a free-standing (112) slab of tetragonal (P42/nmc) Hf0.5Zr0.5O2 with 8 cation layers (alternating Hf/Zr planes, 2 F substituting for each of 2 O per 37 Å² per side, indexed to a 3.6 × 3.6 × 5.2 Å cell) was studied in r2SCAN+rVV10 (remark: the same calculation in HSE06 missed its lab check; the k-mesh can miss a band edge), where its ionisation energy from the bulk band edge (mean of both faces) equals 9.47 eV.
Within r2SCAN+rVV10, a freestanding (100)-oriented monoclinic ZrO2 (P21/c) thin film with a thickness of 6 cation layers (O-to-N exchange at 3:2, 1× per face per 28 Å² cell) (remark: not checked against measurements; the k-mesh can miss a band edge) is found to have an ionization energy averaged over both surfaces of 5.62 eV, a mean electron affinity of the two faces of 2.60 eV and a theoretical energy gap (counting any surface states) of 3.0 eV.
a substrate-free HfO2 film with a thickness of 8 cation layers, cut parallel to the (011) plane of the polar Pca21 crystal (polar axis [001], NH3-covered surfaces (1 NH3/37 Å² each)) was studied in r2SCAN+rVV10 (remark: not checked against measurements; it may have no barrier to the lower form; sensitive to the arrangement of H; only metastable; the k-mesh can miss a band edge), where its ionization energy at the positive polar face equals 3.33 eV, its ionization potential (IP) of the negative polar face equals 5.73 eV, its χ (P⁺ surface) equals 1.51 eV, its electron affinity χ of the negatively poled surface equals 3.92 eV and its theoretical energy gap (counting any surface states) equals 1.8 eV.